CoSe (space group P63/mmc)
functional: rSCAN
electronic density of states near the Fermi level (within about 0.2 eV): 0.800 states/eV per atom
mean Fermi speed: 3.446 10⁵ m/s